We ran RPBE//rev-vdW-DF2 on the reaction PtF6(g) + 3/2 Si2H6(g) → Pt(s) + 3 SiF2(g) + 9/2 H2(g) (remark: this method missed its lab check, putting depositions too far uphill) and found that its electronic reaction energy is -11.41 eV, its reaction free energy with each gas at 1 bar (200 °C) is -14.82 eV, its reaction free energy with each gas at 1 bar (300 °C) is -15.46 eV and its reaction free energy with each gas at 1 bar (400 °C) is -16.11 eV.
We ran RPBE//rev-vdW-DF2 on the reaction Co(Me-amd)2(g) + 4 HCOOH(g) → Co(s) + 4 HCN(g) + 8 CO(g) + 11 H2(g) (Me-amd: N,N'-dimethylacetamidinate) (remark: this method missed its lab check, putting depositions too far uphill) and found that its electronic reaction energy is 13.76 eV, its reaction free energy with each gas at 1 bar (200 °C) is -0.88 eV, its reaction free energy with each gas at 1 bar (300 °C) is -3.31 eV and its reaction free energy with each gas at 1 bar (400 °C) is -5.77 eV.
We ran optB88-vdW//rev-vdW-DF2 on the reaction 1/2 [ScCl3]2(g) + 5/4 SiH3Cl(g) → ScSi(s) + 1/4 SiHCl3(g) + 7/2 HCl(g) (remark: this method missed its lab check, putting depositions too far uphill) and found that its electronic reaction energy is 4.09 eV, its reaction free energy with each gas at 1 bar (200 °C) is 2.98 eV, its reaction free energy with each gas at 1 bar (300 °C) is 2.76 eV and its reaction free energy with each gas at 1 bar (400 °C) is 2.55 eV.
When the reaction 1/2 [RhCl(PF3)2]2(g) + 1/4 CH3OH(g) → Rh(s) + 2 PF3(g) + 1/4 CO(g) + HCl(g) is calculated with RPBE//rev-vdW-DF2 (remark: this method missed its lab check, putting depositions too far uphill), the electronic reaction energy is 1.27 eV, the reaction free energy with each gas at 1 bar (200 °C) is -0.83 eV, the reaction free energy with each gas at 1 bar (300 °C) is -1.22 eV and the reaction free energy with each gas at 1 bar (400 °C) is -1.59 eV.
When the reaction Cu(hfac)2(g) + [AlI3]2(g) + 21/2 H2(g) → CuAl(s) + Al(hfac)I2(g) + CH3CCH(g) + C2H4(g) + 2 H2O(g) + 6 HF(g) + 4 HI(g) (hfac: hexafluoroacetylacetonate) is calculated with optB88-vdW//rev-vdW-DF2 (remark: this method missed its lab check, putting depositions too far uphill), the electronic reaction energy is -0.79 eV, the reaction free energy with each gas at 1 bar (200 °C) is -2.73 eV, the reaction free energy with each gas at 1 bar (300 °C) is -3.34 eV and the reaction free energy with each gas at 1 bar (400 °C) is -3.91 eV.
When the net deposition reaction RuCl2(CO)3(g) + 5/3 Al(CH3)3(g) = RuAl(s) + 2/3 AlCl3(g) + 5/2 C2H6(g) + 3 CO(g) is calculated with RPBE//rev-vdW-DF2 (remark: this method missed its lab check, putting depositions too far uphill), the electronic reaction energy is -2.58 eV, the reaction free energy with each gas at 1 bar (200 °C) is -4.24 eV, the reaction free energy with each gas at 1 bar (300 °C) is -4.58 eV and the reaction free energy with each gas at 1 bar (400 °C) is -4.91 eV.
We ran optB88-vdW//rev-vdW-DF2 on the reaction Co(iPr-dad)2(g) + 2 SiH3N(CH3)2(g) → CoSi2(s) + 2 CH3NCH2(g) + 2 CH3CCH(g) + 3 C2H4(g) + 4 HCN(g) + 8 H2(g) (iPr-dad: 1,4-diisopropyl-1,4-diazabutadiene) (remark: this method missed its lab check, putting depositions too far uphill) and found that its electronic reaction energy is 14.72 eV, its reaction free energy with each gas at 1 bar (200 °C) is 1.43 eV, its reaction free energy with each gas at 1 bar (300 °C) is -0.90 eV and its reaction free energy with each gas at 1 bar (400 °C) is -3.24 eV.
We ran rev-vdW-DF2 on the reaction HfF4(g) → HfF4(s) (remark: this method missed its lab check, putting depositions too far uphill) and found that its electronic reaction energy is -1.99 eV, its reaction free energy with each gas at 1 bar (200 °C) is -0.91 eV, its reaction free energy with each gas at 1 bar (300 °C) is -0.70 eV and its reaction free energy with each gas at 1 bar (400 °C) is -0.50 eV.
When WBr5(g) + 5/3 NH3(g) → W(s) + 5/6 N2(g) + 5 HBr(g) is calculated with r2SCAN+rVV10//rev-vdW-DF2 (remark: this method missed its lab check, putting depositions too far uphill), the electronic reaction energy is 2.65 eV, the reaction free energy with each gas at 1 bar (200 °C) is 0.12 eV, the reaction free energy with each gas at 1 bar (300 °C) is -0.29 eV and the reaction free energy with each gas at 1 bar (400 °C) is -0.70 eV.
When the reaction 7 Al(C2H5)3(g) + ZrF4(g) → ZrAl3(s) + 4 Al(C2H5)2F(g) + 13 C2H4(g) + 13/2 H2(g) is calculated with optB88-vdW//rev-vdW-DF2 (remark: this method missed its lab check, putting depositions too far uphill), the electronic reaction energy is 10.49 eV, the reaction free energy with each gas at 1 bar (200 °C) is -0.85 eV, the reaction free energy with each gas at 1 bar (300 °C) is -2.85 eV and the reaction free energy with each gas at 1 bar (400 °C) is -4.83 eV.
When the reaction Ni(CH2CHCH2)Cp(g) + 7/2 AlH3(N(CH3)3)(g) → NiAl3(s) + 1/2 AlCp(g) + 1/2 CpH(g) + 7/2 N(CH3)3(g) + C2H4(g) + 7/2 H2(g) + CH4(g) is calculated with RPBE//rev-vdW-DF2 (remark: this method missed its lab check, putting depositions too far uphill), the electronic reaction energy is -3.65 eV, the reaction free energy with each gas at 1 bar (200 °C) is -6.90 eV, the reaction free energy with each gas at 1 bar (300 °C) is -7.57 eV and the reaction free energy with each gas at 1 bar (400 °C) is -8.25 eV.
We ran optB88-vdW//rev-vdW-DF2 on the reaction MoCp2Cl2(g) + 5/4 HCOOH(g) → Mo(s) + 7/4 CpH(g) + 5/2 CO(g) + 2 HCl(g) (remark: this method missed its lab check, putting depositions too far uphill) and found that its electronic reaction energy is 4.03 eV, its reaction free energy with each gas at 1 bar (200 °C) is 0.57 eV, its reaction free energy with each gas at 1 bar (300 °C) is -0.06 eV and its reaction free energy with each gas at 1 bar (400 °C) is -0.68 eV.